First-principles data

| Formula | Symmetry | Theory | v_t (polycrystal) [km/s] | Θ_D (elastic) [K] |
|---|---|---|---|---|
| trigonal ordered AgIn0.5Ga0.5O2 | P-31m | MACE-MPA-0 (machine-learned potential) | 2.424 | 336.9 |